Simulation summary

Q: What does WC give for RuIr [P-6m2] (on the lattice of LiIr) (remark: doubtful)?
A: The ⟨vF⟩ is 5.883 10⁵ m/s.

Task: estimate the rSCAN result for ordered Sr0.25Ca0.75O [Pm-3m] (remark: doubtful: it includes the strain energy of another functional's geometry).
Answer: enthalpy of formation -3.15 eV per atom